First-principles data

uncovered (0001) face of ruthenium, band of the antisymmetric deformation of CH3 bonded to N (mixed with the umbrella of CH3 bonded to N; the higher in wavenumber of 2 such; 2 modes per cell) at the reacting site before the step NMe2* → MeN=CH2* + H* (earlier: NMe2 is adsorbed alone), in-plane cell area of 1.0 nm² | r2SCAN+rVV10 (remark: such values missed their lab check in r2SCAN+rVV10) | harmonic wavenumber (intensity-weighted mean) 1489 cm-1 | harmonic wavenumber with D in place of H 1123 cm-1
an As vacancy near the interface of HfO2 on In-terminated InAs(001), 8.1 Å into the InAs from interface 1, the upper cation-terminated (001) face of InAs against HfO2, at a site bonded to 4 In | HSE06 hybrid DFT (remark: one site in one model; this method missed its lab check; includes rebonding) | mass-weighted displacement ΔQ between the charge states (+3/+1) 19.4 amu^½ Å
gaseous ScEt2(NH2), name: amidodiethylscandium | ωB97M-V without VV10//ωB97X-D3(BJ) (remark: not checked against measurements) | mean static electronic polarizability 14.7 Å³
six-coordinate site of α-AlF3(01-12), ligand transfer F* + BCl3 → Cl* + BFCl2, which hands Cl to a top Al atom (originally bonded to 6 F), surface area of 1.92 nm² per cell | RPBE//r2SCAN+rVV10 (remark: not checked against measurements) | energy of the most strongly bound state found (relative to the separated reactants) -0.16 eV | reaction energy (from the most strongly bound state found to the separated products) 0.04 eV
amorphous In-Ga oxide (In:Ga = 1:2), In atom (with a share of the trapped electrons; neighbours O at 2.11, 2.12, 2.24 and 2.24 Å; nearest metal Ga at 2.64 Å; 1.62 Å from the defect) at an O vacancy (charge 0; the missing O was bonded to 2 In and 1 Ga; nearest metals In at 1.6 Å, Ga at 1.8 Å, In at 2.7 Å, Ga at 3.0 Å and Ga at 3.3 Å) | LAK ΔSCF on r2SCAN geometries (remark: not checked against measurements; a learned potential made the glass) | core-level In 3d binding-energy shift (relative to its element's mean in the defect-free film) -0.41 eV
one Sb adatom at the A step of Os(0001), the step with a square microfacet | r2SCAN+rVV10 | energy at the step's foot relative to the terrace -1.264 eV
structurally rearranged, initially clean (001) face of monoclinic ZrO2 that has adsorbed 5.6 HF molecules per square nanometer, removal of one surface atom as H2O(g), surface area of 1.07 nm² per cell | r2SCAN+rVV10 (remark: not checked against measurements; a rebuilt layer, which a real surface needn't reach; an upper bound) | removal energy (at the easiest site found, with any ligands taken from the surface) 1.30 eV
hexagonal La2O3 (No. 164), Fe_La, net spin moment: 6 μB for charge +3, 7 μB for charge +2, metastable defect configuration for charge +3 | HSE06 hybrid DFT (remark: the same atoms are lower as another defect; may be a broken-symmetry spin state; such values missed their lab check) | effective phonon energy (charge +3, along the +3/+2 configuration coordinate) 22 meV | relaxation energy (charge +2, from the geometry of charge +3) 1.09 eV | Huang Rhys factor (charge +2, from the geometry of charge +3) 37 | effective phonon energy (charge +2, along the +3/+2 configuration coordinate) 25 meV | emission width at 0 K (electron capture at charge +3) 0.46 eV
N on O's site with added H near the interface of amorphous SiO2 on amorphous InGaZnO4 (model 2), 3.5 Å into the amorphous InGaZnO4 from interface 2 | HSE06 hybrid DFT (remark: one site in one model; includes a wider rearrangement of the stack; an unsure charge correction; its depth differs with its charge; the passivant doesn't stay bonded at the defect; not checked against measurements) | binding energy (positive if bound) relative to a free H atom (charge +5 before and after) 3.65 eV | binding energy (positive if bound) relative to a free H atom (charge +4 before and after) 3.97 eV | binding energy (positive if bound) relative to a free H atom (Fermi level at the VBM of amorphous InGaZnO4) 4.80 eV
bare (11-20) face of AlN, reaction AlCl3(g) → AlCl2* + Cl* (dissociative adsorption; AlCl2 goes to the N atom and Cl to the Al atom) at two bonded surface atoms (bare Al and bare N), in-plane supercell area of 1.07 nm² | r2SCAN+rVV10 (remark: this method missed its lab check on barriers) | activation barrier (from the adsorbed state) 3.01 eV | transition-state energy (relative to the separated reactants) -0.87 eV | reverse barrier (from an intermediate) 2.94 eV
amorphous HfO2 with 6.7 OH per nm², band of the antisymmetric Hf-O stretch of O bonded to two Hf (mixed with the antisymmetric Hf-O stretch of OH bonded to two Hf; one mode per cell) at the reacting site after the step O-H* + O-HfCl3* → (O)2HfCl2* + HCl (earlier: HfCl4 binds at O-H and loses Cl as HCl), 1.2 nm² cell | rev-vdW-DF2 (remark: one small patch, and a learned potential made the glass; the product may have lower forms) | mean length of the stretching bonds 1.958 Å
oxidation of the Si–C bond in Si(OH)F2-CH3 (a cluster model of a low-k organosilicate dielectric) by aqueous H2O2, extra explicit H2O: 3, etchant: 1 mol/L, path: alternative to lowest found, mechanism: multistep oxidation | PBE0-D3(BJ)/SMD//B3LYP-D4 (remark: this method missed its lab check) | Gibbs energy barrier at 25 °C (largest rise from the reactants or any minimum reached first) 132.3 kJ/mol
cubic CdTe (No. 216), under uniaxial compression along [111], all other stress components relaxed | r2SCAN meta-GGA | true compressive stress (at 24% compressive strain) 9.25 GPa
gaseous Al(OH), name: hydroxoaluminium | binary-encounter-Bethe (BEB) theory on G0W0 levels//ωB97X-D3(BJ) (remark: not checked against measurements) | electron-impact ionization rate coefficient (Maxwellian electrons, kT = 2 eV) 4e-16 m³/s | electron-impact ionization rate coefficient (Maxwellian electrons, kT = 3 eV) 2.5e-15 m³/s | electron-impact ionization rate coefficient (Maxwellian electrons, kT = 5 eV) 1.3e-14 m³/s | electron-impact ionization rate coefficient (Maxwellian electrons, kT = 10 eV) 5.1e-14 m³/s
ZB GaAs, Co_Ga, charge -1, spin 3/2, about Td symmetry, nucleus: Ga with 4 As at 2.45 to 2.46 Å, 6.94 Å from the atom with the most spin, mean of 12 alike | HSE06 hybrid DFT | net spin on the atom (in its Voronoi cell) 0.000 electrons
(100)-oriented nickel with a clean surface, etch step CF4(g) → CF3 (on 3 Ni) + F (on 2 Ni) (CF4 breaking its C-F bond), surface area of 0.96 nm² per cell | RPBE//r2SCAN+rVV10 (remark: not checked against measurements) | adsorption energy before reaction (negative if bound) 0.16 eV | reaction energy (from the separated reactants to the product) 0.29 eV
hexagonal Re (No. 194), nitrogen interstitial at the I2 intrinsic stacking fault on the (0001) plane | r2SCAN meta-GGA | Bader charge of N (on the lowest site in the fault) -1.47 e | distance from N to its nearest atom (on the lowest site in the fault) 2.063 Å | Bader charge of N (far from the fault) -1.47 e | distance from N to its nearest atom (far from the fault) 2.042 Å | relaxation volume (far from the fault) 6.0 Å³
wurtzite GaN (No. 186), Sn_Ga-Fe_Ga, charge +1, spin 5/2, about Cs symmetry, nucleus: N with 2 Ga at 1.96 Å, 1 Fe at 1.99 Å and 1 Sn at 2.04 Å, 1.99 Å from the atom with the most spin | r2SCAN on HSE06 geometries | quadrupole coupling eQVzz/h of ¹⁴N 1.13 MHz | net spin on the atom (in its Voronoi cell) 0.162 electrons
Ge-O bond breaking by HF(aq) in GeO2 modeled as a Ge(OH)3-OGe(OH)3 cluster, 1 additional explicit water molecule(s), etchant 1 mol/L, associative pathway | PBE0-D3(BJ)/SMD//B3LYP-D4 (remark: this method missed its lab check) | Gibbs energy of the fourth transition state relative to the separated reactants (Ge-O breaks, 25 °C) 22.3 kJ/mol | Gibbs energy of the product complex relative to the separated reactants (25 °C) 10.8 kJ/mol
amorphous ternary oxide containing indium and gallium in a mole ratio of 1 to 1, O atom (bonded to 2 In and 1 Ga; 2.87 Å from the defect) at an O vacancy holding two H (charge +2; as one H on metal and a hydroxyl; the missing O was bonded to 3 Ga; nearest metals Ga at 1.9 Å, Ga at 2.0 Å, Ga at 2.4 Å, In at 3.3 Å and Ga at 3.3 Å) | r2SCAN meta-GGA (remark: such values missed their lab check; a learned potential made the glass) | quadrupole coupling C_Q of ¹⁷O 6.21 MHz | field-gradient asymmetry η 0.25
gas-phase reaction AlMe2(tBu) → AlMe2 + tBu | a collision-limit estimate on r2SCAN-D4//PBE0-D3(BJ) (remark: not checked against measurements) | log10 of an upper bound on the high-pressure rate constant in s⁻¹ (400 °C) -0.4
hexagonal MoC (No. 187), vacancy-assisted Ta migration, substitutional on the Mo site, paired with a Mo vacancy, chemical potentials limited by the elemental phases or spontaneous vacancy formation, competing compounds neglected | optB86b-vdW on r2SCAN geometries (remark: the same calculation in r2SCAN missed its lab check; diffusion in real samples may be far faster) | activation energy of diffusion with equilibrium vacancies (Mo-rich) 8.99 eV | activation energy of diffusion with equilibrium vacancies (C-rich) 8.54 eV
O interstitial near the o-Hf0.5Zr0.5O2(100)/a-SiO2 interface, 1.6 Å into the orthorhombic Hf0.5Zr0.5O2 from interface 2, bonded to 2 Hf + 1 O + 1 Zr at charge +2, bonded to 1 Hf + 2 Zr at charge -2 | TASK (remark: one site in one model; a metastable level in HSE06; includes a wider rearrangement of the stack; the defect moves or rebonds away from this site; the same calculation in HSE06 missed its lab check) | transition level above valence band of orthorhombic Hf0.5Zr0.5O2 (0/-1) 2.45 eV | transition level above valence band of orthorhombic Hf0.5Zr0.5O2 (-1/-2) 0.91 eV
Ga2O3 in the amorphous phase, O atom (bonded to 3 Ga; 3.49 Å from the defect) (the lower in coupling of 2 such) at interstitial H (charge -1; as H on metal; nearest metals Ga at 1.7 Å, Ga at 1.9 Å, Ga at 2.8 Å, Ga at 3.2 Å and Ga at 3.3 Å) | HSE06 on r2SCAN geometries (remark: such values missed their lab check; a learned potential made the glass; usually not the lowest form at this charge) | quadrupole coupling C_Q of ¹⁷O 4.16 MHz